DFT results

| formula | case | method | distance between Cl and its nearest As neighbour [Å] | distance between Cl and its nearest Ga neighbour [Å] | d(Cl–As) for the 2nd closest As atom [Å] | Cl–Ga distance (2nd to 3rd nearest Ga atoms) [Å] |
|---|---|---|---|---|---|---|
| GaAs | Cl at an interstitial site, charge state +1 | r2SCAN meta-GGA | 2.23 | 2.31 | 2.90 | 3.12 |